First-principles data

formula  space group  functional  result
Ba11C2N10  #136  r²SCAN + SOC  r2SCAN gap with the coupling 0.61 eV
FeK2S4V  #70  r²SCAN+rVV10 shifted to the HSE06 gap  calculated onset above band gap 0.58 eV; onset of direct absorption at 10 per μm 2.97 eV; direct absorption at 589 nm 0.00 per μm; efficiency of an ideal solar cell 0.5 μm thick by direct absorption 8.3 %
Ag2La3  #139  DFT-r2SCAN  field gradient Vzz (Ag) -1.78 ×10²¹ V/m²; field gradient's asymmetry (Ag) 0.00
SmRu2  P63/mmc  DFT-r2SCAN  nearest neighbours (Ru–Ru) 2.59 Å; nearest neighbours (Sm–Ru) 3.10 Å
Ir2La3O  #15  DFT-r2SCAN  reflectance (450 nm) 45 %; reflectance (550 nm) 41 %; reflectance (633 nm) 45 %; reflectance (650 nm) 46 %
Ag2AsKSSe3  #8  r²SCAN+rVV10  distance to the next valence band 0.70 eV
Cd2OTe  #122  DFT-r2SCAN  electrons per atom (filled shells, Cd 4d) 9.9; band centre from the valence band top (filled shells, Cd 4d) -7.95 eV; electrons per atom (filled shells, O 2p) 5.3; band centre from the valence band top (filled shells, O 2p) -2.98 eV; electrons per atom (filled shells, Te 5s) 1.9; band centre from the valence band top (filled shells, Te 5s) -10.56 eV
VRh3Al2  P4/mmm  DFT-r2SCAN  states at the Fermi level per eV per atom of its element (V 3d) 0.93; states at the Fermi level per eV per atom of its element (Rh 4d) 0.29; states at the Fermi level per eV per atom of its element (Al 3p) 0.089
IrLiMgO4  #74  DFT-r2SCAN  gap slope with pressure -6.9 meV/GPa; calculated gap slope with log volume 0.70 eV; log moment slope with log volume 0.11; hydrostatic bulk modulus 102 GPa
C12H16N2NiO8  #2  r²SCAN+rVV10  formation energy -0.5 eV/atom
PTe5Ti4  #12  DFT-r2SCAN  magnetic moment 0.0 μB/atom
La5Ir2Ag2  Cmce  DFT-r2SCAN  plasma frequency 2.34 eV; rms Fermi velocity 2.35 ×10⁵ m/s; resistivity times mean free path 23.6 ×10⁻¹⁶ Ω m²; lowest plasma frequency 1.96 eV; highest plasma frequency 2.69 eV; resistivity times mean free path along best axis 19.5 ×10⁻¹⁶ Ω m²